First-principles data

With hybrid DFT (HSE06), we obtain for Cs2P4Se11 [C2] a calculated band gap of 2.4 eV.
Calculations on FeCuRbF6 [P1] with r²SCAN+U yield a calculated band gap of 1.3 eV.